Computed values

| formula | system | method | remark | favored charge state at EF = EV of orthorhombic Hf0.5Zr0.5O2 [e] | stable charge state with the Fermi level at the CBM of orthorhombic Hf0.5Zr0.5O2 [e] |
|---|---|---|---|---|---|
| H_i near the o-Hf0.5Zr0.5O2(100)/a-SiO2 interface | 0.9 Å from interface 1 in a-SiO2, bonded to 1 O for q = +1 and to 1 Si for q = -1 | r2SCAN meta-GGA | one site in one model; shallow levels aren't counted | 1 | -1 |